DFT results

substrate-free ZrO2 film with a thickness of 8 cation layers, cut parallel to the (101) plane of the polar Pca21 crystal, polarization along c, 2 F⁻ adsorbed on the positive surface and 2 O replaced by F on the negative surface per 37 Å² cell; r2SCAN+rVV10 (remark: not checked against measurements); average bond length in cation layer 1 from the positive polar surface: 2.026 Å; average bond length in cation layer 2 from the positive polar surface: 2.145 Å; average bond length in cation layer 3 from the positive polar surface: 2.176 Å; average bond length in cation layer 4 from the positive polar surface: 2.164 Å; average bond length in cation layer 5 from the positive polar surface: 2.156 Å; average bond length in cation layer 6 from the positive polar surface: 2.167 Å